With HISS, we obtain for an O vacancy near the interface of orthorhombic Hf0.5Zr0.5O2(100) on amorphous SiO2 (5.7 Å from interface 1 in a-SiO2, coordinated by 2 Si) (remark: one site in one model; a metastable level in HSE06; includes a wider rearrangement of the stack; not converged with the cell's size; the same calculation in HSE06 missed its lab check) a transition level above valence band of orthorhombic Hf0.5Zr0.5O2 (+2/+1) of 3.97 eV and a transition level above valence band of orthorhombic Hf0.5Zr0.5O2 (+1/0) of 3.64 eV. With r2SCAN + T-matrix and Boltzmann transport, we obtain for P on O's site in MgO (Fm-3m) (neutral, 1 unpaired electron) (remark: this method missed its lab check; leaves out scattering by the defect's spin or reorientation; the change in the bonds probably reaches beyond the atoms calculated) a lattice thermal conductivity at 300 K (1e17 defects/cm³) of 53.7 W/(m K), a lattice thermal conductivity at 300 K (1e18 defects/cm³) of 53.3 W/(m K), a lattice thermal conductivity at 300 K (1e19 defects/cm³) of 49.4 W/(m K), a lattice thermal conductivity at 300 K (1e20 defects/cm³) of 33.5 W/(m K) and a lattice thermal conductivity at 300 K (1e21 defects/cm³) of 13.2 W/(m K). Calculations on the gas-phase reaction cyclo[C(CH2CH3)(SiH3)CHCHCHCH] → cyclo[C(CHCH3)CHCHCHCH] + SiH4 with transition-state theory on CCSD(T)//PBE0-D3(BJ) with Lindemann falloff (remark: the same calculation in ωB97M-V missed its lab check on main-group rates) yield a log10 of the rate constant in s⁻¹ (300 °C, in 100 Pa of N2) of -13.3. With PBE0-D3(BJ), we obtain for the gas-phase reaction AlH3(N(CH3)3) → AlH3 + N(CH3)3 (remark: the same calculation in ωB97M-V missed its lab check) a reaction enthalpy at 298 K of 136.3 kJ/mol and a reaction entropy at 298 K and 1 bar of 151 J/(mol K). Calculations on Zn-Ti co-doped wurtzite AlN with 8.33% Zn and 8.33% Ti on the cation sites ((0001) film, biaxial strain ε = -2%, one quasi-random cation arrangement in an Al40Zn4Ti4N48 cell) with r²SCAN (remark: not checked against measurements) yield a static permittivity perpendicular to c (at fixed strain) of 8.48 and a static permittivity along c (at fixed strain) of 10.76. Calculations on Hf0.5Zr0.5O2 in the tetragonal P42/nmc phase (on a (101) polar-phase template at +2% epitaxial strain, in its own energetically favored orientation, one Hf16Zr16O64 quasirandom configuration) with r2SCAN+rVV10 (remark: not checked against measurements; the tetragonal cell is distorted, and is tetragonal only on average) yield a shortest edge of the pseudocubic cell of 5.060 Å, a middle edge of the pseudocubic cell of 5.141 Å and a longest edge of the pseudocubic cell of 5.201 Å. With ωB97M-V//ωB97X-D3(BJ), we obtain for the gas-phase dissociation AlCl3(NCMe) → AlCl2(NCMe) + Cl (NCMe: acetonitrile) (remark: not checked against measurements) a bond dissociation energy at 0 K of 5.43 eV. Calculations on a polar Pca2_1 Hf0.5Zr0.5O2(001) slab between the (110) faces of two molybdenum electrodes shorted together (single-domain ordered alloy film of 8 cation planes, atomically sharp contacts to bcc molybdenum strained to match it, P with respect to cubic fluorite, 1/2 additional hydrogen per outermost cation at the upper contact, polarized toward the lower contact) with r2SCAN+rVV10 (remark: the same calculation in HSE06 missed its lab check) yield an electron barrier (interface that the polarization points away from) of 1.56 eV, an electron barrier (interface that the polarization points toward) of 1.41 eV, a hole barrier (interface that the polarization points away from) of 3.05 eV and a hole barrier (interface that the polarization points toward) of 3.19 eV.